Simulation summary

Calculations on CrPuO3 in Pnma with DFT-r2SCAN yield an energy of formation of -3.00 eV/atom.

With DFT-r2SCAN, we obtain for BiFeO4 (bismuth iron oxide) in I41md an energy of formation of -1.18 eV/atom.